Simulation summary

trigonal GaScYN₃ [P3m1] by MACE-MPA-0 (machine-learned potential) → mean atomic volume 12 Å^3/atom
orthorhombic ZnSnO₂ [Cmc2₁] by LDA → mean atomic volume 13 Å^3/atom